non-crystalline InGaZnO4 formed by cooling at 3 kelvin per picosecond, O atom (neighbours Ga at 1.83 Å (which has 4 O), In at 2.15 Å (3 O), In at 2.21 Å (6 O); 3.85 Å from the defect) at an O vacancy holding one H (charge -1; as H on metal; the missing O was bonded to 1 Ga and 3 Zn; nearest metals Zn at 2.0 Å, Ga at 2.0 Å, In at 2.1 Å, Zn at 2.8 Å and Ga at 2.9 Å); DFT (r2SCAN) (remark: not checked against measurements; a learned potential made the glass; metals trap two of the electrons, and in HSE06 such forms are almost never as stable as charge +1; without the cell's charged background, about 0.2 eV higher per unit of positive charge; with the core hole its sign may differ); initial-state O 1s binding-energy shift (relative to its element's mean in the defect-free film) -0.27 eV; initial-state O 1s binding-energy shift (relative to the same atom without the defect) -0.52 eV
bare Ru(0001), reaction Hf(NEtMe)4 → Hf(NEtMe)3* + NEtMe* (Hf(NEtMe)4 = tetrakis(ethylmethylamido)hafnium) at a full inhibitor layer of trimethoxy(propyl)silane (bound by Si(nPr)(OMe)3 → SiC6H15O3* + ½ H2; 1.9 per nm²), 1.57 nm² cell, gas at 10 Pa; transition-state theory on r²SCAN+rVV10 (remark: not checked against measurements; the inhibitors move aside, over an unknown barrier; with estimated vibrations); log10 of the net rate per site in s⁻¹, ignoring competing reactions (150 °C) -25.1; log10 of the net rate per site in s⁻¹, ignoring competing reactions (250 °C) -21.6; log10 of the net rate per site in s⁻¹, ignoring competing reactions (350 °C) -19.4
isolated neutral Kr–Hf diatomic system, lowest-energy electronic solution found, vs. two non-interacting atoms; scalar-relativistic MP2 (remark: not checked against measurements); interaction energy (0.6 Å apart) 1606.2 eV; interaction energy (0.7 Å apart) 896.9 eV; interaction energy (0.8 Å apart) 536.4 eV; interaction energy (0.9 Å apart) 334.7 eV; interaction energy (1 Å apart) 214.1 eV
gaseous CBr2I, name: dibromoiodomethyl radical; PBE0-D3(BJ)//ωB97X-D3(BJ); adiabatic ionization energy 7.69 eV
thermal ALD of CoSi2 on Si-terminated CoSi2(111) from Co(EtCp)2, then SiH2Cl2, doses: 10 Pa for 2 s then 100 Pa for 10 s, with 5 s purges; a mean-field microkinetic model on optB88-vdW//rev-vdW-DF2 (worse than guessing on published processes) (remark: this model missed its lab check; growth from the precursor alone may be false; the model has no sink for the precursor's carbon, so any that stays limits growth; no growth of CoSi2, with solid SiC favoured; that may be false, as this functional puts deposition too far uphill); net Co growth per cycle (100 °C) 0.00 atoms/nm²; net Si growth per cycle (100 °C) 0.00 atoms/nm²
the aqueous oxidation of the Si-H bond of Si(GeH3)2(OH)-H (a cluster model of SiGe) by peracetic acid, 3 further explicit waters, etchant at 1 mol/L, multistep oxidation; ωB97M-V/SMD//B3LYP-D4 (remark: this method missed its lab check); gas-phase electronic part of the Gibbs energy barrier at 25 °C 71.1 kJ/mol; continuum solvation part of the Gibbs energy barrier at 25 °C -23.1 kJ/mol; zero-point part of the Gibbs energy barrier at 25 °C -0.5 kJ/mol; thermal enthalpy part of the Gibbs energy barrier at 25 °C 1.0 kJ/mol; entropic (-TΔS) part of the Gibbs energy barrier at 25 °C 53.1 kJ/mol
formation of [Sc(C2H5NO2)(OH)(H2O)4]²⁺ and 2 H2O from [Sc(H2O)7]³⁺ and C2H4NO2⁻ in aqueous solution, ligand, in any protonation state: glycinate; ωB97M-V/SMD//B3LYP-D4 with no outer waters (remark: this method missed its lab check; the method's mean absolute error on like measurements is 8.1 log units); log10 of the binding constant at 25 °C 17.5; standard Gibbs energy of reaction at 25 °C -100.0 kJ/mol
a-SiO2 in the dried state (surface concentration of free OH: 1.4/nm²) with Si sites that are strained and exposed, reaction Ru(tmm)(CO)3 → Ru(tmm)(CO)2* + CO (Ru(tmm)(CO)3 = tricarbonyl(trimethylenemethane)ruthenium) at a full inhibitor layer of aniline (bound by aniline → C6H6N* + H*; 1.4 per nm²), 1.45 nm² slab cell, gas phase at 10 Pa; transition-state theory on r²SCAN+rVV10 (remark: not checked against measurements; an unconfirmed saddle; one patch of a glass that a learned potential made; the slab has a lower form; with estimated vibrations); log10 of the prefactor of the reaction from the adsorbed state in s⁻¹ (250 °C) 12.6; log10 of the rate constant of the reaction from the adsorbed state in s⁻¹ (250 °C) -4.4
O vacancy with added H near the amorphous SiO2/amorphous InGaZnO4 interface (model 2), depth in a-InGaZnO4 = 2.3 Å, relative to interface 1; hybrid DFT (HSE06) (remark: one site in one model; the defect moves or rebonds away from this site; an unsure charge correction; a lower structure may be missing; the passivant doesn't stay bonded at the defect; a nearby site is lower; a lower state of another sort isn't counted; includes a wider rearrangement of the stack; not checked against measurements); binding energy (positive if bound) relative to interstitial H 5.0 Å into the amorphous InGaZnO4 (Fermi level at the VBM of amorphous InGaZnO4) -0.04 eV; binding energy (positive if bound) relative to interstitial H 5.0 Å into the amorphous InGaZnO4 (Fermi level at mid-gap of amorphous InGaZnO4) -0.04 eV; binding energy (positive if bound) relative to interstitial H 5.0 Å into the amorphous InGaZnO4 (Fermi level at the CBM of amorphous InGaZnO4) -0.04 eV
isolated neutral Ne–Co diatomic system, lowest-energy spin-unrestricted solution found; scalar-relativistic MP2 (remark: unlike r2SCAN's); net number of unpaired spins (1.5 Å apart) 1
4H-SiC(0001) slab with every top-layer silicon atom terminated by one OH group, reaction Mo(CO)6 → Mo(CO)5* + CO, 0.98 nm² slab cell, gas phase at 10 Pa; transition-state theory on rev-vdW-DF2//r²SCAN+rVV10 (remark: this method missed its lab check on sticking probabilities; on the hexagonally stacked one of this polytype's two terraces); Arrhenius activation energy of the reaction from the adsorbed state (250 °C) 1.50 eV; log10 of the rate constant of the reaction from the adsorbed state in s⁻¹ (250 °C) -1.2; log10 of the reverse rate constant in s⁻¹ (250 °C) 7.3; log10 of the reaction probability per collision (250 °C) -15.9
gas-phase ion-pair process e⁻ + PtO(OH)2 → PtO(OH)⁺ + OH⁻ + e⁻; CCSD(T)//ωB97X-D3(BJ) (remark: not checked against measurements; some of this molecule's thresholds have a large triples correction); thermochemical threshold energy at 0 K 9.97 eV
reaction RhCp(CO)2(g) + 3/2 SiH2Cl2(g) → RhSi(s) + CpH(g) + 1/2 SiCl2(g) + 2 CO(g) + 2 HCl(g); rev-vdW-DF2 (remark: this method missed its lab check, putting depositions too far uphill); electronic reaction energy 1.84 eV; reaction free energy with each gas at 1 bar (200 °C) -0.20 eV; reaction free energy with each gas at 1 bar (300 °C) -0.60 eV; reaction free energy with each gas at 1 bar (400 °C) -0.99 eV
CH3NH on Si-terminated TiSi(210) (b < c < a setting); rev-vdW-DF2; shortest bond from adsorbate N to surface Si 1.88 Å; shortest bond from adsorbate N to surface Ti 2.17 Å; C-H bond length within the adsorbate 1.10 Å; C-N bond length within the adsorbate 1.48 Å; N-H bond length within the adsorbate 1.03 Å
CdS (P63mc, no. 186), (0001) intrinsic stacking fault with ...ABABCACA... stacking, 2% in-plane biaxial compression; DFT (r2SCAN); expansion normal to the fault 0.007 Å; step in an electron's potential energy across the fault (going towards the cation face) -0.050 eV
tetragonal TiSrO3 (I4/mcm, no. 140), pair made of the titanium vacancy and the oxygen vacancy, charge -1, spin 1/2, on the O site with 4 Sr and 2 Ti at a mean 2.49 Å, about C1 symmetry, nucleus: Sr with 12 O at 2.64 to 3.02 Å, 3.02 Å from the atom with the most spin; hybrid DFT (HSE06) (remark: this charge is never the stable one; some of the distortion may be the host's own; the isotropic part lacks core polarization); isotropic ⁸⁷Sr hyperfine coupling a 0.57 MHz; axial ⁸⁷Sr hyperfine coupling b (A∥ = a + 2b) -0.24 MHz